DFT results

With r2SCAN, we obtain for LuSeBr in Pmmn an electronic part of the relative permittivity at the r²SCAN level of 4.85. With r2SCAN, against HSE06's band edges, we obtain for Na substituting for Lu in monoclinic lutetium digermanate in C2/m an ionisation energy of the defect's deepest level with respect to the closer band edge of 1.97 eV. In the lab, Rh5Si3 (Pbam) shows a density of 9.47 g/cm³ (Rh5Ge3 type). With r2SCAN, we obtain for Rh5Si3 in Pbam a density of 9.41 g/cc, an atomization energy per atom of 5.93 eV per atom and a DOS at E_F of 0.51 per eV per atom. Calculations on trigonal Zr₂UN₃ in P3̄m1 with r2SCAN (remark: the magnetic order is undecided) yield a largest atom-resolved magnetic moment of 1.58 μB, a net magnetization of 0.30 T, a Fermi-level spin polarization magnitude of 12 % and an energetic preference for ferromagnetism over the lowest-lying alternative ordering of 1 meV per magnetic atom. Calculations on orthorhombic Sc₃SiSe₂ in Immm with r2SCAN yield a mean atomic volume of 20.5 A^3/atom. With the study of doping limits (r2SCAN, against HSE06's band edges), we obtain for LuGG garnet an E_C − E_F at the n-type doping limit of 0.13 eV and a p-type doping limit relative to the valence band maximum of 0.94 eV. Calculations on orthorhombic Au₂AgCa₂ in Immm with r2SCAN yield a ΔE_f of -0.67 eV per atom. With r2SCAN+rVV10, we obtain for hexagonal Bi₃OSe₃ in P6₃/m a mean atomic volume of 28.0 A^3/atom. Calculations on M'-YTaO4 in P2/c (element: Cu) with the filling of voids (a learned potential's choice of filling) yield a moles of Cu atoms taken up per mole of host formula units of 1. Calculations on a neutral missing N atom in hexagonal V₂GeN in P6₃/mmc (under nitrogen-rich conditions) with PBEsol yield an energy of formation of 2.74 eV. With r2SCAN, we obtain for cubic Laves phase Ir₂Y (remark: −1.16 eV and −1.04 eV on other faces) an adsorption energy of H₂O calculated with the r²SCAN functional of -1.24 eV. With the study of a defect (r2SCAN+rVV10, against HSE06's band edges), we obtain for Rh substituting for Cd in trigonal Cd₃Te₂S in P3m1 a ΔE_f of the defect at midgap under optimal growth conditions for its formation of 1.70 eV and a ΔH_f of the defect at E_F = E_VBM + E_g/2 on its energetically preferred site, in its most favorable growth limit of 1.70 eV.